Simulation summary

Calculations on Ga2AlB3Sb6 (P3m1) with PBE+D3(BJ) yield a mean density of states in a window of roughly ±0.4 eV centred on E_F of 0.403 states/eV per atom.
With PBEsol, we obtain for Al7GaAs4Sb4 (Cm, No. 8) (+3% equibiaxial strain in (100)) an a of 28.08 Å, a b-axis lattice constant of 4.304 Å, a lattice constant c of 7.439 Å, a crystal density of 4.001 g/cm^3, a mean nearest-neighbour (NN) spacing of 2.548 Å and a shortest As nearest-neighbour distance of 2.487 Å.
With MACE-MPA-0+D3(BJ) (machine-learned potential), we obtain for CdZnSn2O6 (R3) (+1% biaxial strain in the (10-10) plane) an energy difference ΔE with respect to the unstrained lattice of 1.541 meV/atom and a mean in-plane normal stress in the tension-positive convention of 1.949 GPa.
Calculations on Co2SSe (P4mm, No. 99) with PBE (remark: doubtful: it includes the strain energy of another functional's geometry) yield an E_form of -0.32 eV atom⁻¹.